{"formula": "cubic Sc2ZnGa", "sg": "Fm-3m", "xc": "r2SCAN", "N(E) within ~0.2 eV of EF [states/eV per atom]": 0.611, "average vF [10⁵ m/s]": 3.501, "ħω_p (directional average) [eV]": 3.561, "orientationally averaged ρλ figure of merit [10⁻¹⁶ Ω m²]": 15.91}
{"formula": "monoclinic Ga2Al3P5", "sg": "Cm", "xc": "r2SCAN", "static dielectric constant": 10.2}
{"formula": "monoclinic CsK3Au2P2", "sg": "Pm", "xc": "r2SCAN", "remark": "doubtful", "static dielectric constant": 13.1}
{"formula": "cubic Rb4Ta3NbO12", "sg": "Im-3m", "xc": "r2SCAN", "wavenumber of the lowest-lying optical phonon at the Brillouin zone centre (negative if imaginary) [cm^-1]": -181.8, "average ε∞": 5.366, "directionally averaged long-wavelength refractive index": 2.316, "linear birefringence (e-ray index minus o-ray index)": 0.000}
{"formula": "tetragonal Sr2SiAl7", "sg": "P-4m2", "xc": "SevenNet-0 (machine-learned potential)", "E_form [eV/atom]": -0.23}
{"formula": "monoclinic YVO4", "sg": "P2/c", "xc": "HSE12s", "calculated min. direct gap [eV]": 4.103, "experiment": "YVO4 (I41/amd): band gap 3.8 eV"}
{"formula": "cubic Hg3MgS4", "sg": "P-43m", "xc": "optB86b-vdW", "hole effective mass mh* harmonically averaged over directions [m_e]": 0.163}
{"formula": "tetragonal NbV2Au3", "sg": "P4/mmm", "xc": "MACE-MPA-0 (machine-learned potential)", "remark": "without LO-TO splitting", "highest phonon wavenumber at q = 0 (without LO–TO splitting) [cm^-1]": 205}
{"formula": "orthorhombic Cr2InB2", "sg": "Cmmm", "xc": "HSE06", "polycrystalline transverse sound velocity [km s⁻¹]": 3.443, "Debye temperature derived from elastic moduli [K]": 523.4}
{"formula": "rhombohedral YNaSTe", "sg": "R3m", "xc": "r2SCAN", "mean atomic volume [Å^3/atom]": 27.9}
{"formula": "Pd2Si", "sg": "Fm-3m", "xc": "MACE-MPA-0 (machine-learned potential)", "Debye temperature derived from elastic moduli [K]": 306.2, "experiment": "Pd2Si (P-62m): Debye temperature 337 K (calorimetric, low-temperature specific heat)"}
{"formula": "In7P5As2", "sg": "R3m", "xc": "PET-OMat-S (machine-learned potential)", "B0 [GPa]": 55}
{"formula": "trigonal LiInTe2", "sg": "P-3m1", "case": "+1.5% uniaxial strain along [11-20]", "xc": "PBEsol", "mean atomic volume [Å^3/atom]": 26.3}
{"formula": "orthorhombic Ba2ZnCd3Ge4", "sg": "C222", "xc": "HSE06", "E_form [eV/atom]": -0.39}
{"formula": "monoclinic Sc3HF2Br3I3", "sg": "Cm", "xc": "rVV10", "E_form [eV/atom]": -2.09}
{"formula": "ZrNbSe2Te2", "sg": "P2/m", "xc": "rVV10", "N(E) within ~0.2 eV of EF [states/eV per atom]": 0.562, "G_VRH [GPa]": 22.22, "modulus of elasticity (Hill average) [GPa]": 55.05, "Hill-averaged Poisson ratio": 0.239}